[LAK on r2SCAN geometries] reduced-density amorphous InGaZnO4 (ρ = 5.53 g cm⁻³), Zn atom (bonded to 4 O at 1.94 to 1.99 Å), quenched, defect-free, sample ID 8 (remark: such values missed their lab check; a learned potential made the glass): ⁶⁷Zn C_Q = 10.8 MHz
[HISS + one-dimensional multiphonon theory with HSE06 coupling] wurtzite ZnO [P6_3mc], V_Zn, total magnetic moment 2 μB for q = 0 and 1 μB for q = -1 (remark: from an extrapolated curve; such values missed their lab check badly, and real capture can be far faster): direct multiphonon electron capture cross-section at 300 K, charge state 0 = 7.6e-20 cm²
[optB88-vdW//rev-vdW-DF2] θ-CuAl2(001) slab with Al termination and a C2H5 adsorbate layer, in-plane cell area 1.46 nm² (remark: not checked against measurements): average formation energy per adsorbed species at 0.7 per square nanometre, relative to CH4 and H2 in the gas phase = 0.77 eV, average formation energy per adsorbed species at 1.4 per square nanometre, relative to CH4 and H2 in the gas phase = 0.74 eV, average formation energy per adsorbed species at 2.7 per square nanometre, relative to CH4 and H2 in the gas phase = 0.72 eV
[r2SCAN + Boltzmann transport with a constant relaxation time] LaNi9Si2 [I4_1/amd], r2SCAN-optimized geometry (remark: this method missed its lab check on Hall coefficients for a constant mean free path; so anisotropic that a polycrystal's value can lie far from the mean): ordinary Hall coefficient R_0 at 295 K in a weak field parallel to a (negative for electron-like carriers) = 1.10 ×10⁻¹⁰ m³/C, low-field ordinary Hall coeff. (295 K, B ∥ c, n-type negative) = -3.78 ×10⁻¹⁰ m³/C, ordinary R_H at 295 K (low-field limit, directional average, negative if electron-like) = -0.530 ×10⁻¹⁰ m³/C
[transition-state theory on r2SCAN+rVV10] bare (111) face of copper, reaction Ru(tmm)(CO)3 → Ru(tmm)(CO)2* + CO* (Ru(tmm)(CO)3 = tricarbonyl(trimethylenemethane)ruthenium) at a full inhibitor layer of 1,3-dimethylimidazol-2-ylidene (bound by IMe → C5H7N2* + ½ H2; 3.4 per nm²), at a gas pressure of 10 Pa, in a 1.48 nm² simulation cell (remark: not checked against measurements; an unconfirmed saddle; with estimated vibrations): activation energy for reaction out of the adsorbed state from the Arrhenius equation at 250 °C = 1.66 eV, log10 of the pre-exponential factor for the reaction from the adsorbed state in s⁻¹ at 250 °C = 13.0, common logarithm of the forward reaction rate coefficient (per second, from the adsorbed state) at 250 °C = -3.0, base-10 logarithm of the reverse rate coefficient in s⁻¹ at 250 °C = -2.3, log10 of the reaction probability at 250 °C = -17.0
[ωB97M(2)//PBE0-D3(BJ)] gas-phase reaction AlH3(NEtMe2) + NH3 → AlH2(NH2)(NEtMe2) + H2 (remark: not checked against measurements): reaction enthalpy at 298 K = -63.6 kJ/mol
[ωB97M-V//ωB97X-D3(BJ)] gas-phase dissociation Ir(CO)(CNMe)⁻ → Ir(CO) + CNMe⁻ (as loosely held pieces), CNMe: methyl isocyanide (remark: not checked against measurements; unsure, as CCSD(T) disagrees): dissociation energy D_0 = 3.55 eV
[r2SCAN with half a core hole] amorphous indium gallium zinc oxide with an atomic ratio of In:Ga:Zn = 1:1:2, O atom (neighbours Ga at 1.80 Å (which has 4 O), Zn at 1.96 Å (4 O), Zn at 1.96 Å (4 O)), pristine, quenched model 2, 1 eV broadening, energies calibrated against the measured ZnO peak (remark: not checked against measurements; a learned potential made the glass): σ_peak (O K-edge absorption, 1st of 3 peaks) = 1.36 Mb, maximum cross-section σ_max of O K-edge absorption peak 2 of 3 = 0.64 Mb, O K-edge absorption cross section at the 3rd of 3 peaks = 0.56 Mb
[HSE06 (partly with r2SCAN force constants) + T-matrix and Boltzmann transport] 3C-SiC [F-43m], Cr on C's site, charge +1, 3 unpaired electrons, Cr relaxed off the site, like an interstitial beside a vacancy, no free-carrier scattering (remark: the same calculation in r2SCAN missed its lab check on dopants that give free carriers; the defect's scattering is probably a little low; leaves out scattering by the defect's spin or reorientation; may not be converged in the phonon mesh; rough, as it's largely extrapolated to long waves): lattice thermal conductivity at 300 K for a defect concentration of 1 × 10²¹ cm⁻³ = 69.0 W/mK
[scalar-relativistic CCSD(T)] two-atom system of uncharged Ge and Y in free space, most stable electronic state found, E = 0 for the dissociated atoms (remark: not checked against measurements): pair potential V(r) at r = 1.5 Å = 18.76 eV, pair potential V(r) at r = 1.8 Å = 4.353 eV, pair potential V(r) at r = 2 Å = 0.701 eV, pair potential V(r) at r = 2.2 Å = -0.879 eV
[r²SCAN] c-Si, Y_Si, total magnetic moment 1 μB for q = 0 and 0 μB for q = -1 (remark: such energies were too low in their lab check): vertical PL energy, conduction band electron captured by the defect at q = 0 = 0.25 eV, optical ionization energy (vertical) for electron detrapping from charge -1 = 0.56 eV, vertical emission energy for recombination of a valence band hole with the defect in charge state -1 = 0.21 eV, Franck-Condon photoionization energy for hole release from charge 0 = 0.52 eV
[DD-PBE0 on HSE06 geometries] α-Al2O3, C_Al, charge +3, spin 1, about C1 symmetry, nucleus: O with 4 Al at 1.87 to 2.06 Å, 2.44 Å from the atom with the most spin (remark: the sign means little, as η is near 1): C_Q(¹⁷O) = -0.89 MHz
[HSE06 (partly with r2SCAN force constants) + T-matrix and Boltzmann transport] zinc-blende GaAs [F-43m], Mo on Ga's site, charge +1, 2 unpaired electrons, no free-carrier scattering, 1e20 defects/cm³ (remark: the same calculation in r2SCAN missed its lab check on dopants that give free carriers; the defect's scattering is probably a little low; leaves out scattering by the defect's spin or reorientation; from a small supercell, whose images affect the defect strongly): phonon thermal conductivity at 300 K with mean free paths limited to 20 nm by boundary scattering = 6.11 W/mK, phonon thermal conductivity at 300 K with mean free paths limited to 100 nm by boundary scattering = 12.8 W/mK, phonon thermal conductivity at 300 K with mean free paths limited to 1000 nm by boundary scattering = 23.4 W/mK
[ωB97M-V//ωB97X-D3(BJ)] gaseous Zr(MeCp)2Me⁺, cation of: methylbis(methylcyclopentadienyl)zirconium: ground-state multiplicity = 1
[B2GP-PLYP-D3(BJ)//ωB97X-D3(BJ)] gas-phase ion-pair formation e⁻ + AlCl2(NHtBu) → AlCl2⁻ + NHtBu⁺ (rearranged) + e⁻ (remark: not checked against measurements): thermodynamic threshold (T = 0 K) = 6.97 eV
[one-shot HSE06 on r2SCAN+rVV10 orbitals and geometries] polar o-HfO2 (011) (bulk Pmn2_1, free-standing slab, 5 cation layers), indexed on a 3.4 × 5.1 × 3.8 Å cell, with 1 × (OH⁻ added on the positive face and H⁺ added on the negative face) per 43 Å² cell, faces named by its polarization as cut (remark: not checked against measurements; the film left that phase as it relaxed, and what it became depends on the search; rough, as the bare film leaves this phase): adsorption energy ΔE_ads of H2O on the bare slab, normalized per pair of surface charges added (negative if stabilizing) = 0.508 eV
[rev-vdW-DF2] I2 adsorbed on Si-terminated hexagonal MoSi2(10-11) (remark: this method missed its lab check; some starts fell apart, so it may be short-lived): adsorption energy (negative values indicate binding) = -0.98 eV, formation energy referenced to gas-phase HI and H2 = -0.96 eV
[ωB97M-V//ωB97X-D3(BJ)] gaseous NbO(OH), name: hydroxooxoniobium: ground-state multiplicity = 3
[PBE0-D3(BJ)] gas-phase reaction ZnHCl → ZnH + Cl: reactant Zn-Cl distance to the leaving group = 2.084 Å, overall Wiberg-Mayer bond order between the leaving ligand and the rest of the complex = 0.40, relaxed bond force constant k_relaxed for the bond that dissociates = 253 N/m, Q_Bader(L), L = leaving ligand, reactant geometry = -0.60 e, D_e to unrelaxed fragments = 461 kJ/mol
[one-shot HSE06 on r2SCAN+rVV10 orbitals and geometries] unsupported 6-cation-layer (010) slab cleaved from ferroelectric o-ZrO2 (Pca21), polar along c, each face carrying 1 HF per 27 Å² surface cell (remark: not checked against measurements; sensitive to the arrangement of H): shift in bulk-based ionization potential from the bare-slab value (averaged over both surfaces) = 0.55 eV
[GGA-PBEsol] polar Pca2₁ ZrO2 containing Ba on 6.25% of cation sites together with compensating O-site vacancies on 3.12% of O sites, zero stress, single Zr30Ba2O62 SQS, lowest-energy unconstrained switching path found, 32 f.u. reversed (remark: not checked against measurements): switching barrier E_b = 23.2 meV per formula unit
[RPBE//r2SCAN+rVV10] bare (110) face of tungsten, inhibitor layer of 1-octanethiol (bound by OctSH → C8H17S* + ½ H2), A = 1.48 nm² per cell (remark: r2SCAN+rVV10 missed its lab check on layers' densities and losses): coverage at saturation, defined by site exhaustion or by further molecules gaining over 2.0 eV less than the first = 6.1 molecules per nm²
[r²SCAN] interstitial N in an amorphous SiO2 stack with Mo(110) electrodes on both sides and 1.8 extra O per nm², defect density = 8.9×10¹³ cm⁻², located in the electrode's outer plane at interface 1 (remark: one site in one model): minimum bond length at the N atom (N–Mo bond) = 1.95 Å, atoms-in-molecules (AIM) net charge on the nitrogen atom = -1.42 e
[r2SCAN+rVV10] HfI4 adsorbed on amorphous Si3N4 (NH2: 4.3 nm⁻², NH: 4.3 nm⁻²), undissociated, 0.86 molecules/nm² (remark: one small patch, and a learned potential made the glass; the surface is metastable, as it has a lower form; at best metastable, as a reacted form is lower in r2SCAN+rVV10): total Bader charge summed over the adsorbate atoms, net of nuclear charge = -0.09 e, ΔE_vac on adsorption = 1.88 eV
[r2SCAN+rVV10] adsorbed SiCl4 on bare Ti(0001), undissociated, 0.84 molecules/nm² (remark: the slab's magnetism is unchecked; the slab's magnetism is probably much exaggerated; at best metastable, as a reacted form is lower in r2SCAN+rVV10): Φ(with adsorbate) − Φ(without adsorbate) = -0.57 eV, absolute value of the Hirshfeld magnetic moment on the adsorbate = 0.46 μB
[rev-vdW-DF2 with HSE06 band edges] GaSb-I, P_Sb, μ_i = μ_i(pure element) for every species (remark: an unsure finite-size correction; not checked against measurements): formation energy with the Fermi level at midgap = -0.38 eV, q minimizing the formation energy E_f(q) at E_F = E_g/2 above the VBM = 0.00 e
[PBE0-D3(BJ) on r2SCAN+rVV10 geometries] FSG (SiOF) with 7 at.% F (modeled as Si36F8O68), reaction Si-O + HCl → Si-Cl + H-O of one molecule with one Si-O bond, minimum from a search over such bonds (remark: barely checked against measurements; the glass is a bond-switching model; probably about 0.2 eV too low, to judge by coupled cluster on molecules): TS energy (relative to the isolated molecule and bare glass) = 0.88 eV
[DD-RSH-CAM] B20 RuSi, As_i (remark: the guest may have taken a host atom's site): shortest As–Ru bond length, q = +1 = 2.40 Å, shortest As–Ru bond length, q = 0 = 2.40 Å
[scalar-relativistic MP2] two-atom system of uncharged Sc and Zn in free space, most stable electronic state found, E = 0 for the dissociated atoms (remark: not checked against measurements): pair potential V(r) at r = 1.1 Å = 56.74 eV, pair potential V(r) at r = 1.2 Å = 37.58 eV, pair potential V(r) at r = 1.3 Å = 25.31 eV, pair potential V(r) at r = 1.4 Å = 17.52 eV, pair potential V(r) at r = 1.5 Å = 12.46 eV, pair potential V(r) at r = 1.6 Å = 8.923 eV
[RPBE//rev-vdW-DF2] reaction Cu(hfac)2(g) + 6 Al(CH3)2Cl(g) → CuAl(s) + 2 Al(hfac)(CH3)2(g) + 3 Al(CH3)Cl2(g) + 5 CH3(g), hfac: hexafluoroacetylacetonate (remark: this method missed its lab check, putting depositions too far uphill): electronic reaction energy ΔE_r = 4.11 eV, free energy of reaction, ΔG_r, at 200 °C and a partial pressure of 1 bar for each gas = 2.06 eV, free energy of reaction, ΔG_r, at 300 °C and a partial pressure of 1 bar for each gas = 1.71 eV, free energy of reaction, ΔG_r, at 400 °C and a partial pressure of 1 bar for each gas = 1.36 eV
[ωB97M(2) with measured sublimation enthalpies and rev-vdW-DF2's formation energy of the solid] reaction Co(CO)3(NO)(g) + 2/3 Si3H8(g) → CoSi2(s) + 3 CO(g) + 1/6 H2(g) + NH3(g) + H2O(g) (remark: the same calculation in ωB97M-V missed its lab check): ΔH(298 K) of reaction = -1.67 eV
[r2SCAN-D4//ωB97X-D3(BJ)] gaseous Ir(OMe)⁺, quartet, cation of: methoxoiridium (remark: the doublet is spin-contaminated, so the true gap may differ much): E_elec(S = 1/2) − E_elec(S = 3/2) = 0.31 eV